r2SCAN gives a Mo_i center in monoclinic HfO2 (space group P21/c, #14) (total spin moment of 1 μB in the +1 charge state and 0 μB in the 0 charge state) (remark: the spin is unsure) a generalised configuration coordinate offset ΔQ between the +1 and 0 charge states of 2.53 amu^½ Å and a peak atomic displacement for the +1/0 charge-state pair of 0.14 angstrom. HISS gives a Vac_N center in β-Si3N4 (space group P63/m, #176) (N sublattice position coordinated by 3 Si atoms, mean separation 1.74 Å, total spin magnetization 0 μB (charge state -1), 1 μB (charge state -2), metastable state of the -2 defect) a generalised configuration coordinate offset ΔQ between the -1 and -2 charge states of 1.32 amu^½ Å and a peak atomic displacement for the -1/-2 charge-state pair of 0.18 angstrom. HISS gives Ga on Si's site next to a vacancy of Si in diamond cubic Si (space group Fd-3m) (net spin 0 μB at charge +1 and 1 μB at charge 0) a generalised configuration coordinate offset ΔQ between the +1 and 0 charge states of 3.17 amu^½ Å and a peak atomic displacement for the +1/0 charge-state pair of 0.32 angstrom. HISS predicts that a Nb_Si center in alpha-quartz SiO2 (space group P3221, #154) (total spin moment of 0 μB in the +1 charge state and 1 μB in the 0 charge state) has a generalised configuration coordinate offset ΔQ between the +1 and 0 charge states of 3.08 amu^½ Å and a peak atomic displacement for the +1/0 charge-state pair of 0.30 angstrom. HSE06 gives a Na_Ga center in wurtzite GaN (total spin moment of 3 μB in the +1 charge state and 2 μB in the 0 charge state) (remark: the spin is unsure) a generalised configuration coordinate offset ΔQ between the +1 and 0 charge states of 1.65 amu^½ Å and a peak atomic displacement for the +1/0 charge-state pair of 0.12 angstrom. DD-r2SCAN predicts that an O_i center in monoclinic InGaZnO4 (space group P2/m, #10) (ordered cations, spin moment of 1 μB in the -1 charge state and 0 μB in the -2 charge state) (remark: one charge is never the lowest (negative U)) has a generalised configuration coordinate offset ΔQ between the -1 and -2 charge states of 4.44 amu^½ Å and a peak atomic displacement for the -1/-2 charge-state pair of 0.47 angstrom. HISS predicts that Ti on Si's site next to a vacancy of C in 4H-SiC (space group P63mc) (on the hexagonal site of C and the quasi-cubic site of Si, net spin 1 μB at charge -1 and 0 μB at charge -2) has a generalised configuration coordinate offset ΔQ between the -1 and -2 charge states of 1.13 amu^½ Å and a peak atomic displacement for the -1/-2 charge-state pair of 0.10 angstrom.